Computed values

r2SCAN meta-GGA gives the (1-10) facet of triclinic Cd3InCr8AsSe3S12 in P1, no. 1 (remark: may be polar) a surface energy of 0.7 J/m^2. r2SCAN meta-GGA predicts that the (121) surface of LaMn2B6 in Immm has a surface energy of 2.2 J/m^2.